According to r2SCAN, AgF5H4 in I4_1/a has a field gradient Vzz (Ag) of -0.75 ×10²¹ V/m², a field gradient's asymmetry (Ag) of 0.00, a field gradient Vzz (H) of 2.77 ×10²¹ V/m², a field gradient's asymmetry (H) of 0.01, a quadrupole coupling size (H) of 0.192 MHz and a highest NQR line (H) of 0.144 MHz. At the r2SCAN level, Ni8RuS8 in Fm-3m shows a field gradient Vzz (Ni) of -5.06 ×10²¹ V/m², a field gradient's asymmetry (Ni) of 0.00, a quadrupole coupling size (Ni) of 19.8 MHz, a highest NQR line (Ni) of 9.91 MHz and a field gradient Vzz (Ru) of 0.00 ×10²¹ V/m². At the r2SCAN level, Au5Ca2Ga3 in P-4m2 shows a field gradient Vzz (Ca) of 1.32 ×10²¹ V/m², a field gradient's asymmetry (Ca) of 0.08, a quadrupole coupling size (Ca) of 1.31 MHz and a highest NQR line (Ca) of 0.279 MHz. According to r2SCAN, CTiW in P2_1/c has a field gradient Vzz (Ti) of -1.35 ×10²¹ V/m², a field gradient's asymmetry (Ti) of 0.91, a quadrupole coupling size (Ti) of 8.06 MHz, a highest NQR line (Ti) of 1.57 MHz, a field gradient Vzz (W) of -10.5 ×10²¹ V/m² and a field gradient's asymmetry (W) of 0.46. According to r2SCAN, CPtZr3 in Cmcm has a field gradient Vzz (C) of 0.39 ×10²¹ V/m² and a field gradient's asymmetry (C) of 0.66. According to r2SCAN, B2BaBe2F2MgO6 in P-3c1 has a field gradient Vzz (Ba) of 8.04 ×10²¹ V/m², a field gradient's asymmetry (Ba) of 0.00, a quadrupole coupling size (Ba) of 45.9 MHz, a highest NQR line (Ba) of 23.0 MHz, a field gradient Vzz (Mg) of -0.85 ×10²¹ V/m² and a field gradient's asymmetry (Mg) of 0.00. According to r2SCAN, LaZnAsN in R3m has a field gradient Vzz (La) of 17.7 ×10²¹ V/m², a field gradient's asymmetry (La) of 0.00, a quadrupole coupling size (La) of 88.3 MHz, a highest NQR line (La) of 18.9 MHz, a field gradient Vzz (Zn) of -8.64 ×10²¹ V/m² and a field gradient's asymmetry (Zn) of 0.00. At the r²SCAN+rVV10 level, Pu2Rb3Se6Th in C2/m shows a field gradient Vzz (Th) of 9.35 ×10²¹ V/m², a field gradient's asymmetry (Th) of 0.13, a quadrupole coupling size (Th) of 703 MHz and a highest NQR line (Th) of 210 MHz. At the r2SCAN level, Ni8SbSc3 in R3m shows a field gradient Vzz (Sb) of -1.11 ×10²¹ V/m², a field gradient's asymmetry (Sb) of 0.00, a quadrupole coupling size (Sb) of 14.5 MHz and a highest NQR line (Sb) of 4.35 MHz. According to r²SCAN+rVV10, Cr3GaTe8Zn2 in R-3m has a field gradient Vzz (Zn) of 0.36 ×10²¹ V/m², a field gradient's asymmetry (Zn) of 0.00, a quadrupole coupling size (Zn) of 1.05 MHz, a highest NQR line (Zn) of 0.315 MHz, a field gradient Vzz (Ga) of -0.46 ×10²¹ V/m² and a field gradient's asymmetry (Ga) of 0.00. According to r2SCAN, EuMo2Ge2N in P4/mmm has a field gradient Vzz (Eu) of -3.20 ×10²¹ V/m², a field gradient's asymmetry (Eu) of 0.00, a quadrupole coupling size (Eu) of 69.8 MHz, a highest NQR line (Eu) of 20.9 MHz, a field gradient Vzz (Mo) of 12.0 ×10²¹ V/m² and a field gradient's asymmetry (Mo) of 0.17. At the r2SCAN level, LaN2STa in P4mm shows a field gradient Vzz (La) of 4.39 ×10²¹ V/m², a field gradient's asymmetry (La) of 0.00, a quadrupole coupling size (La) of 21.9 MHz, a highest NQR line (La) of 4.69 MHz, a field gradient Vzz (Ta) of 39.2 ×10²¹ V/m² and a field gradient's asymmetry (Ta) of 0.00. According to r2SCAN, Cs4O10P2U in P4_2/nmc has a field gradient Vzz (P) of -3.71 ×10²¹ V/m² and a field gradient's asymmetry (P) of 0.72. At the r2SCAN level, Ca2Ag4Ga5 in Immm shows a field gradient Vzz (Ca) of 1.88 ×10²¹ V/m², a field gradient's asymmetry (Ca) of 0.23, a quadrupole coupling size (Ca) of 1.85 MHz, a highest NQR line (Ca) of 0.395 MHz, a field gradient Vzz (Ag) of -5.96 ×10²¹ V/m² and a field gradient's asymmetry (Ag) of 0.19. At the r2SCAN level, Al2N4Sr3 in C2/c shows a field gradient Vzz (Al) of 1.20 ×10²¹ V/m², a field gradient's asymmetry (Al) of 0.65, a quadrupole coupling size (Al) of 4.27 MHz and a highest NQR line (Al) of 1.20 MHz. According to r2SCAN, Ta2W in P-3m1 has a field gradient Vzz (Ta) of 0.58 ×10²¹ V/m², a field gradient's asymmetry (Ta) of 0.00, a quadrupole coupling size (Ta) of 44.7 MHz, a highest NQR line (Ta) of 9.57 MHz, a field gradient Vzz (W) of 0.86 ×10²¹ V/m² and a field gradient's asymmetry (W) of 0.00.